{"formula": "tetragonal SnGaCu", "sg": "P4/nmm, No. 129", "xc": "PET-MAD-S 1.6 (machine-learned potential)", "volume per atom [Å^3/atom]": 19}
{"formula": "tetragonal BaSe2S", "sg": "P-42_1m, No. 113", "case": "-3% uniaxial deformation along [100]", "xc": "mBEEF", "volume per atom [Å^3/atom]": 29}
{"formula": "monoclinic Pb4SrBaTe6", "sg": "C2/m, No. 12", "case": "-3.6% uniaxial deformation along [010]", "xc": "rev-vdW-DF2", "volume per atom [Å^3/atom]": 37}
{"formula": "TlAgCd2F4Cl2", "sg": "I4mm", "case": "at 1 GPa", "xc": "PET-OMat-S (machine-learned potential)", "remark": "doubtful: it relaxed to a cell whose proportions differ from the given one's by over 8%", "volume per atom [Å^3/atom]": 21}
{"formula": "tetragonal GeSi2", "sg": "I-4m2, No. 119", "case": "-2.4% uniaxial deformation along [001]", "xc": "LDA", "volume per atom [Å^3/atom]": 20}
{"formula": "tetragonal Bi2Sr4O", "sg": "I4/mmm, No. 139", "xc": "HSE06", "volume per atom [Å^3/atom]": 32}
{"formula": "monoclinic Na2K2GeO4", "sg": "C2/m, No. 12", "xc": "PBEsol", "volume per atom [Å^3/atom]": 15}
{"formula": "orthorhombic SnHgAg2S2Se2", "sg": "Fmm2, No. 42", "xc": "r²SCAN", "volume per atom [Å^3/atom]": 26}
{"formula": "rhombohedral BiRbK2F6", "sg": "R3, No. 146", "case": "(11-20) in-plane biaxial strain of +1%", "xc": "LDA", "volume per atom [Å^3/atom]": 20}
{"formula": "tetragonal Mo3Nb3N4", "sg": "P4mm, No. 99", "xc": "PET-OMat-S (machine-learned potential)", "volume per atom [Å^3/atom]": 12}
{"formula": "InGa2P3", "sg": "I-4m2", "case": "at 2 GPa", "xc": "r²SCAN", "volume per atom [Å^3/atom]": 21}
{"formula": "monoclinic Ti2TaZrSi4", "sg": "Pm, No. 6", "xc": "r2SCAN+SOC", "volume per atom [Å^3/atom]": 16}
{"formula": "tetragonal AuGeP2", "sg": "I-42d, No. 122", "xc": "WC", "volume per atom [Å^3/atom]": 21}
{"formula": "tetragonal Cd2MgS3", "sg": "I-4m2, No. 119", "xc": "r²SCAN", "volume per atom [Å^3/atom]": 24}
{"formula": "triclinic ZnMg5TeS2Se3", "sg": "P1, No. 1", "xc": "PBEsol", "volume per atom [Å^3/atom]": 25}
{"formula": "monoclinic GaHg2CuTe3S", "sg": "Cm, No. 8", "case": "(001) in-plane biaxial strain of +3.6%", "xc": "PET-OMAD-S+D3(BJ) (machine-learned potential)", "volume per atom [Å^3/atom]": 28}